First-principles data

1. decomposition of surface-bound HCOOH to surface-bound CHOH and O on Mo(321) with 6.3 coadsorbed Br atoms per nm², 1.11 nm² cell: RPBE//rev-vdW-DF2 (remark: any barrier to entering the layer is left out) ETS relative to the gas-phase reactant 0.80 eV
2. the reaction N2H4* → 2 NH2* on Ir(211) precovered with 12.8 F per nm², 1.09 nm² cell: RPBE//rev-vdW-DF2 (remark: the layer rearranges into a higher form than its reference, and a lower one may exist; any barrier to entering the layer is left out) ETS relative to the gas-phase reactant -0.89 eV
3. MoO2Br2* dissociation into MoOBr2* and O* on the Si-terminated (112) surface of tetragonal MoSi2 with 8.1 preadsorbed Cl atoms per nm², 1.24 nm² cell: rev-vdW-DF2 (remark: this method missed its lab check on clean surfaces' barriers; the layer has a lower arrangement that the search missed; the surface itself rearranges; the layer rearranges into a higher form than its reference, and a lower one may exist; may include a further rebuilding of the surface; any barrier to entering the layer is left out) ETS relative to the gas-phase reactant -0.72 eV
4. the reaction SiH3Cl* → SiH3* + Cl* on Si-terminated TaSi2(10-12) precovered with 9.2 Cl per nm², 1.53 nm² cell: rev-vdW-DF2 (remark: this method missed its lab check on clean surfaces' barriers; the layer has a lower arrangement that the search missed; the barrier may be too high, as the path starts above the reactants' lowest state; the surface itself rearranges; counts from the reactant's rearranged layer; the top may be too high, as its layer is in a higher form than the reactant's; may include a further rebuilding of the surface; the layer is metastable) ETS relative to the gas-phase reactant 2.59 eV
5. surface reaction RhH(CO)4_ads → Rh(CO)4_ads + H_ads on single-crystal Rh(111): optB88-vdW//rev-vdW-DF2 (remark: the same calculation in rev-vdW-DF2 missed its lab check; it probably has a faster way to split) ETS relative to the gas-phase reactant -3.60 eV
6. reaction Pt(CH3)3(Cp)* → Pt(cyclo[CCHCHCHCH])(CH3)3* + H* on Pt(111): RPBE//rev-vdW-DF2 (remark: the barrier may be too low, as DFT didn't follow the whole path) ETS relative to the gas-phase reactant 0.82 eV
7. reaction ScCp2Cl* → Sc(cyclo[CCHCHCHCH])CpCl* + H* on Al/Sc-terminated Al3Sc(111) precovered with 15.3 Al per nm², 2.03 nm² cell: optB88-vdW//rev-vdW-DF2 (remark: the same calculation in rev-vdW-DF2 missed its lab check on clean surfaces' barriers; the surface itself rearranges) ETS relative to the gas-phase reactant -0.37 eV
8. RuH2(PF3)4* → RuH(PF3)4* + H* on Ru(0001) precovered with 5.7 CO/nm², 1.59 nm² cell: r²SCAN+rVV10//rev-vdW-DF2 (remark: the same calculation in rev-vdW-DF2 missed its lab check on clean surfaces' barriers) ETS relative to the gas-phase reactant -2.42 eV
9. the reaction Cu(hfac)(vtms)* → Cu(hfac)* + vtms* on Al-terminated θ-CuAl2(001) precovered with 21.9 Cu per nm², 1.83 nm² cell, hfac: hexafluoroacetylacetonate, vtms: vinyltrimethylsilane, SiC5H12: r²SCAN+rVV10//rev-vdW-DF2 (remark: the same calculation in rev-vdW-DF2 missed its lab check on clean surfaces' barriers; the surface itself rearranges; counts from the reactant's rearranged layer; the layer is metastable) ETS relative to the gas-phase reactant -2.74 eV
10. decomposition of SiH3Cl* to SiH3* + Cl* on Co/Si-terminated CoSi(100) preloaded with 8.5 Cl/nm², 1.17 nm² cell: optB88-vdW//rev-vdW-DF2 (remark: the same calculation in rev-vdW-DF2 missed its lab check on clean surfaces' barriers; the saddle has no imaginary mode on a rigid slab; the layer rearranges into a higher form than its reference, and a lower one may exist) ETS relative to the gas-phase reactant 3.31 eV
11. elementary step SiH2I2* → SiH2I* + I* on the I-precovered (5.9 per nm²) Si-terminated Mo3Si(110) surface, 1.35 nm² cell: RPBE//rev-vdW-DF2 (remark: any barrier to entering the layer is left out; only an estimate, as no saddle converged) ETS relative to the gas-phase reactant 2.88 eV
12. reaction Ni(EtCp)2* → Ni(EtCp)* + (EtCp)* on Al/Ni-terminated NiAl(110) precovered with 11.0 H per nm², 1.64 nm² cell: r²SCAN+rVV10//rev-vdW-DF2 (remark: the same calculation in rev-vdW-DF2 missed its lab check on clean surfaces' barriers; any barrier to entering the layer is left out) ETS relative to the gas-phase reactant -0.02 eV
13. reaction AlH3(N(CH3)3)* → AlH2(N(CH3)3)* + H* on Al-terminated Al3Ti(110) precovered with 17.9 Ti per nm², 1.4 nm² cell: RPBE//rev-vdW-DF2 (remark: the surface itself rearranges; the program warned about an electronic state; the top lies below the separated reactants or products) ETS relative to the gas-phase reactant -3.27 eV, ΔΔE_TS (covered − clean, each vs. gas phase) -2.80 eV
14. the reaction Ni(CH2CHCH2)2* → Ni(CH2CHCH2)(CH2CHCH)* + H* on Si-terminated NiSi2(111) precovered with 5.2 CH2CHCH2 per nm², 1.15 nm² cell: rev-vdW-DF2 (remark: this method missed its lab check on clean surfaces' barriers; the layer has a lower arrangement that the search missed; the layer rearranges into a higher form than its reference, and a lower one may exist; the search may have missed a lower arrangement of the layer; any barrier to entering the layer is left out) ETS relative to the gas-phase reactant 1.21 eV
15. H loss from adsorbed AlH(CH3)2 to give Al(CH3)2* and H* on the Al/Ir termination of IrAl(110) after preadsorption of 9.8 F atoms nm⁻², 1.02 nm² cell: rev-vdW-DF2 (remark: this method missed its lab check on clean surfaces' barriers; the layer has a lower arrangement that the search missed; the saddle has no imaginary mode on a rigid slab; the surface itself rearranges; the layer rearranges into a higher form than its reference, and a lower one may exist; the search may have missed a lower arrangement of the layer; may include a further rebuilding of the surface) ETS relative to the gas-phase reactant -3.77 eV
16. dissociation of adsorbed SiH3N(CH3)2 into SiH2N(CH3)2* and H* on Si-terminated NbSi2(10-12) bearing 3.9 CH3O per nm², 1.53 nm² cell: optB88-vdW//rev-vdW-DF2 (remark: the same calculation in rev-vdW-DF2 missed its lab check on clean surfaces' barriers; the layer rearranges into a higher form than its reference, and a lower one may exist) ETS relative to the gas-phase reactant -0.97 eV, ΔΔE_TS (covered − clean, each vs. gas phase) 0.48 eV